Simulation summary

one Ta atom filling a single Mo vacancy 1.1 Å beneath the Si-terminated (112) facet of tetragonal-phase MoSi$_2$
functional: rev-vdW-DF2
distance from Ta to the nearest Mo: 3.24 Å